[HSE06] elemental silicon, complex formed by a Sb substitutional and a S substitutional, charge 0, spin 1/2, about C3v symmetry, nucleus: Si with 1 S at 2.31 Å and 3 Si at 2.33 to 2.35 Å, with the most spin, mean of 3 alike (remark: the cell is far too small for this state): spin density integrated over the atom's Voronoi cell = 0.090 electrons, s-projected spin magnetization within the atom's PAW sphere = 0.003 electrons, integrated p spin density inside the atomic PAW sphere = 0.028 electrons, atomic d spin population ρ_d (PAW sphere) = 0.001 electrons
[DD-PBE0 on HSE06 geometries] zircon (ZrSiO4), complex formed by Y on the Zr site and F on the O site, charge +1, spin 1/2, about C1 symmetry, nucleus: Si with 4 O at 1.60 to 1.67 Å, 1.67 Å from the atom with the most spin: spin density integrated over the atom's Voronoi cell = -0.009 electrons